Simulation summary

compound & symmetry & method & remark & magnetic moment per atom [μB per atom] \\
\hline
orthorhombic ZrNiSb & Pnma & DFT-r2SCAN & - & 0.0 \\
monoclinic Nb$_{2}$O$_{3}$ (diniobium trioxide) & C2/c & DFT-r2SCAN & - & 0.0 \\
trigonal CsK$_{2}$Sc$_{9}$Te$_{12}$ & P$\bar{3}$m1 & r²SCAN+rVV10 & - & 0.0 \\
Cu4Mg3MoO8 & R-3m & DFT-HSE06 & - & 0.0 \\
monoclinic Ru$_{2}$Ir$_{2}$Si$_{3}$As & P2$_{1}$/c & DFT-r2SCAN & - & 0.0 \\
MgGa2SiP4 & I-4 & DFT-r2SCAN & - & 0.0 \\
hexagonal MnSn & P6/mmm & DFT-r2SCAN & - & 0.0 \\
hexagonal Nb$_{3}$Mo$_{2}$Si$_{3}$C & P6$_{3}$/mcm & DFT-r2SCAN & - & 0.0 \\
monoclinic NaBi$_{3}$Se$_{5}$ & C2/m & r²SCAN+rVV10 & - & 0.0 \\
hexagonal (AsF$_{5}$)$_{15}$(PF$_{5}$) & P$\bar{6}$m2 & rev-vdW-DF2 & - & 0.0 \\
orthorhombic BiSe (bismuth monoselenide) & Cmcm & r²SCAN+rVV10 & - & 0.0 \\
GeMoO5 & Cmcm & r²SCAN+U & - & 0.0 \\
monoclinic FeAl$_{5}$B$_{3}$As$_{8}$O$_{32}$(AsO$_{4}$) & C2 & r²SCAN+U & the magnetic order is undecided & 0.1 \\
rhombohedral Ca$_{7}$Nb$_{2}$O$_{12}$ & R32 & MS2 & - & 0.0 \\
trigonal Ti$_{2}$Au$_{3}$N & P$\bar{3}$m1 & DFT-r2SCAN & - & 0.0 \\
monoclinic Cu$_{5}$GaRuV$_{6}$O$_{23}$ & P2$_{1}$ & r²SCAN+U+rVV10 & - & 0.2 \\
trigonal Mg$_{2}$Ti$_{5}$N$_{4}$ & P$\bar{3}$m1 & DFT-r2SCAN & - & 0.0 \\
tetragonal LaMg$_{2}$TaO$_{6}$ & P4$_{2}$/n & DFT-r2SCAN & - & 0.0 \\
LiPd2GaSe4 & P4/nmm & DFT-r2SCAN & - & 0.0 \\
rhombohedral Sn$_{3}$Te$_{4}$ & R$\bar{3}$m & r²SCAN+rVV10 & - & 0.0 \\
trigonal CsPd$_{3}$Rh$_{3}$Te$_{12}$ & P$\bar{3}$1m & r²SCAN+rVV10 & - & 0.0 \\
LaSc3TaCN4 & C2/m & DFT-r2SCAN & - & 0.0 \\
monoclinic CuAlSi$_{2}$O$_{6}$ & C2/c & DFT-r2SCAN & - & 0.0 \\
monoclinic Sr$_{2}$YS$_{3}$ & C2/m & r²SCAN+rVV10 & - & 0.0 \\
Sr2Y2O5 & Cmcm & DFT-r2SCAN & - & 0.0 \\
tetragonal Ca$_{2}$CuO$_{2}$Br$_{2}$ & P4/mnc & r²SCAN+U+rVV10 & - & 0.0 \\
GeOsSe & P21/c & r²SCAN+rVV10 & - & 0.0 \\
rhombohedral Lu$_{2}$Ti$_{2}$N$_{3}$ & R$\bar{3}$m & DFT-r2SCAN & - & 0.0 \\
orthorhombic V$_{9}$Hg$_{2}$B$_{16}$ & Immm & DFT-r2SCAN & - & 0.0 \\
tetragonal CuHg$_{2}$GaS$_{4}$ & I$\bar{4}$2m & DFT-r2SCAN & - & 0.0 \\
K2WMo2O10 & P212121 & r²SCAN+U+rVV10 & - & 0.0 \\
hexagonal YN (yttrium(III) nitride) & P6$_{3}$/mmc & DFT-r2SCAN & - & 0.0 \\